{"formula": "Ca2 Cr1 O6 Ru1", "sg": "No. 14", "case": "transition: Curie", "xc": "r2SCAN linear response, Monte Carlo", "Curie point from linear-response theory [K]": 419}
{"formula": "Cr1 F2", "sg": "No. 15", "xc": "r2SCAN+U", "total magnetic moment per atom [Bohr magnetons per atom]": 0.00}